| Crystal | Symmetry | System | Method | Result |
|---|---|---|---|---|
| MgFe2Al9 | P6/mmm | - | DFT-r2SCAN | paramagnetic Curie temperature θp 200 K |
| C24H28EuLiN8S4 | C2 | recoil-free γ-ray resonance absorption by europium-151 | r2SCAN+rVV10 | isomeric shift of Eu referred to EuF3 -1.9 mm/s |
| BaCu2TiS4 | I222 | - | DFT-r2SCAN | pressure coefficient of the band gap dE_g/dP -69.0 meV/GPa; computed bandgap volume deformation potential αV 2.33 eV; computed logarithmic volume derivative of the minimum direct bandgap 2.33 eV; modulus of hydrostatic compression 33.8 GPa |
| LaY2ScTe4 | P2/m | - | r2SCAN+rVV10 | imaginary dielectric function ε2 (interband only) at 3 eV 2.8; imaginary dielectric function ε2 (interband only) at 5 eV 8.6 |
| BaMgZnSn2 | I-4m2 | - | DFT-r2SCAN | g(EF) 0.18 per eV per atom |
| Ca2Zn2P3 | C2/m | - | DFT-r2SCAN | splitting of the top two valence bands 0.46 eV |
| La2Pd3CuSn4 | P-4m2 | recoil-free γ-ray resonance absorption by tin-119 | DFT-r2SCAN | mean isomer shift δ with respect to CaSnO3 or SnO2 1.74 mm/s |
| Hf2AuAl2 | C2/m | - | DFT-r2SCAN | Hf 5d PDOS at EF (states/eV/Hf atom) 0.62; Au 5d PDOS at EF (states/eV/Au atom) 0.080; Al 3p PDOS at EF (states/eV/Al atom) 0.16 |
| Cu7P | Fm-3m | - | DFT-r2SCAN | plasma frequency 5.41 eV; Fermi velocity vF (rms) 7.09 ×10⁵ m/s; ρ0 × λ 12.5 ×10⁻¹⁶ Ω m² |
| CrPd14Sn | P4/mmm | - | DFT-r2SCAN | mean Bader effective charge QB of Cr 1.04 e; mean Bader effective charge QB of Pd -0.14 e; mean Bader effective charge QB of Sn 0.95 e |
| CoSi2 | Cmce | - | DFT-r2SCAN | wavelength of the dip in R(λ) 500 nm; reflectivity at the dip 35 % |
| CrTiF6 | C2/m | - | r2SCAN+U | absolute value of the nuclear quadrupole coupling constant of titanium 52.2 MHz; max. NQR freq. (Ti) 11.2 MHz |